formula  symmetry  case  functional  remark  result
free-standing Hf₀.₅Zr₀.₅O₂ slab (parent phase: polar orthorhombic Pca21, orientation: (001), cation layers: 6)  -  polar c axis, alternating Hf/Zr planes, Cl⁻ and H⁺ added to the positive and negative faces respectively, 1 of each per 26 Å² surface cell  r2SCAN on r2SCAN+rVV10 geometries  not checked against measurements; rough, as the bare film leaves this phase  HCl adsorption energy per pair of charges placed on the faces, relative to the clean slab (negative if exothermic) -0.956 eV
reaction WBr₅(g) + 5/2 HCOOH(g) → W(s) + 5/2 CO₂(g) + 5 HBr(g), per W atom deposited  -  -  ωB97M(2) with measured sublimation enthalpies  the same calculation in ωB97M-V missed its lab check  enthalpy change of the reaction at 298 K 0.29 eV
rutile germanium oxide  No. 136  Ir_{Ge} center, charge 0, spin 1/2, about D2h symmetry, nucleus: Ir with 6 O at 1.94 to 1.97 Å, part of the defect and with the most spin  HSE06  transition-metal guests' couplings missed their lab check; the orbital term is left out, and may be large; the isotropic part lacks core polarization; in a test radical the isotropic part was over 25% off the all-electron value  anisotropic ¹⁹³Ir hyperfine constant b (A∥ = a + 2b) -22.4 MHz
MoO₂Cl₂/TaC(100) adsorption system with a bare substrate  -  adsorbed without dissociation, 0.78/nm²  r2SCAN+rVV10  this method missed its lab check  adsorption energy, defined as E(adsorbate/surface) − E(surface) − E(free adsorbate) -5.52 eV
In-Ga-O in the amorphous phase (In:Ga at. ratio 1:2)  -  defects: none  r2SCAN with semicore states  such values missed their lab check; a learned potential made the glass  site- and sample-averaged magnitude of the quadrupolar coupling C_Q for ¹⁷O (8 quenched samples) 4.51 MHz; average absolute oxygen-17 quadrupole coupling constant C_Q (smallest of 8 quenched samples) 4.31 MHz; mean absolute C_Q(¹⁷O), max. of 8 quenched samples 4.81 MHz; 1σ scatter of the mean absolute C_Q = e²qQ/h of ¹⁷O over 8 quenched samples 0.17 MHz; mean size of the quadrupole coupling C_Q of ⁷¹Ga, mean over 8 quenched samples 18.5 MHz; mean size of the quadrupole coupling C_Q of ⁷¹Ga, lowest of 8 quenched samples 17.2 MHz
ceria (cerium(IV) oxide)  No. 225  V_{O} center, total magnetization (μB): 0 for q = +2, 1 for q = +1  HISS + one-dimensional multiphonon theory with HSE06 coupling  from an extrapolated curve; near or past the s-wave limit, so it only shows fast capture; such values missed their lab check badly, and real capture can be far faster  direct non-radiative multiphonon capture cross-section for electrons at 300 K, defect initially in charge state +2 1.1e-13 cm²
amorphous-phase Ga₂O₃  -  H atom (of a hydroxyl; nearest O at 0.988 and 1.63 Å; its O has Ga at 1.96 Å (which has 5 O), Ga at 1.99 Å (5 O)) at interstitial H (charge -1; as a hydroxyl; nearest metals Ga at 2.4 Å, Ga at 2.6 Å, Ga at 2.6 Å, Ga at 2.7 Å and Ga at 2.8 Å)  r²SCAN  such values missed their lab check, which had only other elements; a learned potential made the glass; metals trap two of the electrons; includes a lasting rearrangement of the glass  ²H quadrupole coupling constant C_Q 0.217 MHz; electric field gradient asymmetry parameter 0.04
HfSiO₄ (hafnium(IV) silicate)  No. 141  F_{O}–Si_{Hf}, charge +2, spin 1/2, about C1 symmetry, nucleus: Si with 4 O at 1.57 to 1.67 Å, 1.67 Å from the atom with the most spin  r2SCAN on HSE06 geometries  -  N↑ − N↓ in the atom's Voronoi cell -0.016 electrons
bare Cu(110)  -  ordered monolayer of the amine C18H39N (R-NH2 → RNH2*, R = octadecyl), 5.58 molecules per nm², 1 per cell  BEEF-vdW on rev-vdW-DF2 geometries  this kind of calculation missed its lab check; such changes were mostly too negative; a thicker slab binds a little more weakly  work function change upon coating -2.66 eV
gas-phase insertion reaction of GeH₂ with Ta(CH₃)₃Cl₂ giving Ta(GeH₂CH₃)(CH₃)₂Cl₂  -  -  transition-state theory with Eckart tunneling on ωB97M-V//ωB97X-D3(BJ)  this method missed its lab check on rates; part of the path wasn't followed, so the barrier may be higher; overstated, as the saddle lies below the reactants; may be far slower at low pressure  common logarithm of the limiting high-pressure reaction probability per collision at 100 °C -3.3; common logarithm of the limiting high-pressure reaction probability per collision at 200 °C -3.5; common logarithm of the limiting high-pressure reaction probability per collision at 300 °C -3.7; common logarithm of the limiting high-pressure reaction probability per collision at 400 °C -3.7
Si3≡Si• dangling bond near the HfSiO₄/Si(001) interface  -  0.6 Å into the Si from interface 1, the upper (001) face of Si against HfSiO4, total charge 0, reaction: Si• + H2S → Si-SH + H  HISS  one path at one site in one model; a route with other bond changes is lower; the released atom ends up bonded, not free; an end point may not be fully relaxed; more than one step, with one saddle converged; not checked against measurements  Ea,rev 0.39 eV
baddeleyite-type hafnium dioxide  -  Y_{Hf}–Hᵢ, total magnetic moment 1 μB for q = -1 and 0 μB for q = -2, metastable configuration at q = -1  r2SCAN + one-dimensional multiphonon theory with HSE06 coupling  one charge is never the lowest (negative U); the pair isn't bound at some charges; depends on where the coupling is taken; such values missed their lab check badly, and real capture can be far faster  direct non-radiative multiphonon capture cross-section for electrons at 300 K, defect initially in charge state -1 2.7e-17 cm²
reaction Si2Cl6* → 2 SiCl3* on Si-terminated tetragonal MoSi2(112) precovered with 2.4 (CH3)3CN per nm²  -  slab cell with a surface area of 1.65 nm²  rev-vdW-DF2  this method missed its lab check on clean surfaces' barriers; only an estimate, as no saddle converged  activation energy from the adsorbed reactant 1.50 eV; energy of the activated complex relative to the reactant in the gas phase 0.99 eV
amorphous indium gallium zinc oxide (In:Ga:Zn = 1:2:1 in atomic ratio) with interstitial oxygen  -  at a site where it rests at charge 0 as a peroxide ion, with O bonded to In at 2.11 Å, Zn at 2.11 Å, and O bonded to Ga at 1.85 Å, In at 2.32 Å  HSE06  a learned potential made the glass; not checked against measurements, and a related check on crystals missed; a single hole may be bound too weakly; one site in one model  effective correlation energy U -0.31 eV
Sr-W co-doped m-Hf₀.₅Zr₀.₅O₂ (P21/c), 3.12 cat% Sr and 3.12 cat% W  -  cell and ions relaxed to zero stress, single Hf₁₅Zr₁₅SrWO₆₄ SQS cell  r²SCAN  not checked against measurements  theoretical band-gap energy (counting any defect levels) 2.72 eV
bare Rh(111)  -  surface Rh atom (bonded to H and 9 Rh, and to N of the adsorbate; 0.2 Å above the adsorbate-free surface's top heavy atom) beside the adsorbed product of the step NH3 → NH2* + H* (NH3 dissociates at a bond to H), coverage 1.01 per nm²  r2SCAN ΔSCF on r2SCAN+rVV10 geometries  the product may have lower forms  Rh 3d5/2 binding energy (referenced to the Fermi level, calibrated to one measured line) 307.22 eV; Rh 3d5/2 chemical shift referenced to the substrate's own Rh 3d5/2 line 0.00 eV; initial-state term of ΔEB(Rh 3d5/2) relative to the substrate line -0.16 eV; final-state (screening) contribution to the Rh 3d5/2 binding energy shift from the substrate line 0.16 eV
amorphous Ga-Zn oxide (Ga:Zn = 5:1)  -  Ga atom (bonded to 4 O at 1.82 to 1.89 Å), defect-free, quenched sample 3  HSE06 on r2SCAN geometries  such values missed their lab check; a learned potential made the glass  C_Q (e²qQ/h) of ⁷¹Ga -17.4 MHz
3C-carborundum  No. 216  Sᵢ center, at the global minimum of its migration energy profile  r²SCAN  not checked against measurements  relaxation volume at charge +2, Fermi level at the top of the valence band 20.9 Å^3; relaxation volume at charge +2, Fermi level at the bottom of the conduction band 20.0 Å^3
otherwise Cl-terminated Si(001)-(2×1)  -  reaction I* + H* → HI(g) (recombinative desorption) at the two atoms of one dimer (Si-I and Si-H), A_cell = 2.36 nm²  r2SCAN+rVV10  -  change in slab dipole per cell along the outward normal from before to after the step, once any volatile product has left -0.04 e Å
GaN (gallium mononitride)  -  Ca_{Ga}–Cd_{Ga}, charge -1, spin 1/2, about Cs symmetry, nucleus: Cd with 4 N at 2.15 to 2.18 Å, part of the defect, 2.18 Å from the atom with the most spin  DD-PBE0 on HSE06 geometries  -  N↑ − N↓ in the atom's Voronoi cell 0.019 electrons
SiH₃Cl* → SiH₂Cl* + H* on the Si-terminated CoSi₂(111) surface with 0.7 iPr-DAD/nm² preadsorbed  -  1.49 nm² cell, iPr-dad: 1,4-diisopropyl-1,4-diazabutadiene  optB88-vdW//rev-vdW-DF2  not checked against measurements  reaction energy at infinite separation of the adsorbed species -0.90 eV
zinc-blende GaAs  F-43m  Ga on As's site next to O on As's site, in its lowest form at each charge  HSE06  the spin is unsure  thermodynamic transition level ε(+1/0) relative to the valence band maximum at a hydrostatic volumetric strain of -1.5% 0.296 eV; thermodynamic transition level ε(+1/0) relative to the valence band maximum at a hydrostatic volumetric strain of +1.5% 0.340 eV; Ev-referenced +1/0 charge-state transition energy at -2% biaxial strain in the (001) plane, most favourable orientation 0.245 eV; defect level E(+1/0) − Ev in the most stable orientation, uniaxially stressed along [110] to +1% strain 0.304 eV
cubic Y2O3  Ia-3  N on O's site next to a vacancy of O, charge -1, C1 symmetry, local vibrational mode: the only one  r²SCAN  may lie within the host's longitudinal optical band  fraction of the mode's kinetic energy localized on the defect's N atom 0.53; vibration angle of the defect's N atom from a ⟨111⟩ direction 20 deg
In-Ga-O in the amorphous phase (In:Ga at. ratio 2:1)  -  O atom (bonded to 1 In and 2 Ga; to 2 In and 2 Ga without the defect; 2.63 Å from the defect) at interstitial H (charge -1; as a hydroxyl; nearest metals In at 2.6 Å, In at 2.8 Å, In at 2.8 Å, In at 2.8 Å and Ga at 2.8 Å)  r²SCAN  not checked against measurements; a learned potential made the glass; metals trap two of the electrons, and in HSE06 such forms are almost never as stable as charge +1; includes a lasting rearrangement of the glass; without the cell's charged background, about 0.2 eV higher per unit of positive charge; with the core hole its sign may differ  initial-state O 1s core-level shift (CLS) from the mean O binding energy in the defect-free film -0.51 eV; ΔEB(O 1s, initial state) with respect to the same site in the defect-free cell -0.32 eV
Al₃Zr (zirconium trialuminide)  No. 139  Oᵢ–V_{Al}, Al vacancy at the 4e site, D0_23 structure  r2SCAN + defect scattering theory  not checked against measurements  Tr(Δρ0)/(3c) (c → 0) 52.5 μΩ cm per at.%; dρ_0,a/dc (c → 0) 41.5 μΩ cm per at.%; specific residual resistivity along the c axis (dilute limit) 74.4 μΩ cm per at.%
bare tetragonal SrTiO3(001), TiO2-ended  -  ordered monolayer of the phosphonic acid C18H39O3P (R-PO(OH)2 → RPO3H* + H*, R = octadecyl, H* on a surface anion), molecular coverage 2.2 nm⁻², 2 per periodic cell  BEEF-vdW on rev-vdW-DF2 geometries  not checked against measurements  monolayer formation energy per molecule from the uncoated substrate and the vapor (negative values favorable) -3.79 eV
cyclo[CCHCHCHCH]/Ir(111) with 3.9 N/nm² preadsorbed  -  slab cell with a surface area of 1.03 nm²  rev-vdW-DF2  -  d_min(C–Ir), adsorbate C to surface Ir 2.01 angstrom; longest C-C bond length in the adsorbate 1.47 angstrom; d(C–H) in the adsorbate 1.09 angstrom
decomposition of HI* to H* and I* on the (101̄2) surface of TaSi₂, Si-terminated and precovered with 7.9 Si per nm²  -  slab cell with a surface area of 1.53 nm²  harmonic transition-state theory on rev-vdW-DF2  this method missed its lab check on clean surfaces' barriers; the surface itself rearranges  log10 of the reverse rate constant in s⁻¹ at 300 °C, per site at unit coverages 3.7
short-circuited CoSi₂(001)/Hf₀.₅Zr₀.₅O₂(001)/CoSi₂(001) capacitor with a ferroelectric Pca2_1 film and Si-terminated electrodes  -  8 cation planes thick, ordered alloy, fluorite-type CoSi2 strained to fit the film, abrupt single-domain model, polarization counted from cubic fluorite, with 1 O added for each outermost cation at its top interface  r2SCAN+rVV10  not checked against measurements; the electrode is strained by up to 5.1%; an electrode reconstructed; such voltages were far off in lab checks, mostly with the wrong sign  built-in voltage (ΦBn,top − ΦBn,bottom)/q at D = 0 -0.20 V
a 6-atom Al cluster on bare Ge(100), with buckled dimers (p(2×2))  -  lowest form found, unreacted with the surface  HSE06+D3(BJ)//r2SCAN+rVV10  the same calculation in r2SCAN+rVV10 missed its lab check; may include a change of the surface itself; the intact adatom is only metastable; a larger cell may hold a lower, longer shape; the flat form isn't level  per-atom dissociation energy of the supported cluster into isolated adatoms 0.58 eV
MnCl₂ (101̄4)  -  reaction Mn* + 2 Cl* + HNMe2(g) → Mn vacancy + MnCl(NMe2)(g) + HCl(g) at a top Mn atom (originally bonded to 5 Cl), 1.58 nm² slab cell  HSE06-D3(BJ)//r2SCAN+rVV10  r2SCAN+rVV10 missed its lab check on which materials etch  overall energy of reaction per atom etched 4.38 eV
clean, symmetrically dimerized (2×1) diamond(100) surface  -  C atom (in C2H3O2; bonded to 3 H and C) of reacted acetic acid (split into C2H3O2 (on C) and H (on C)), surface coverage 0.99 nm⁻²  r2SCAN on r2SCAN+rVV10 geometries  other products may be lower  ground-state Bader charge of C -0.02 e; C Bader charge (core-hole state, incl. hole charge) -1.16 e; Bader electrons gained by the adsorbate upon core-hole creation (overestimates the charge transfer) 0.34